Simulation summary

crystal  functional  remark  ΔE_rxn (species adsorbed separately) [eV]
CH3CH2CH3* → CH3CH2CH2* + H* on Ir(100)  rev-vdW-DF2  not checked against measurements  -0.37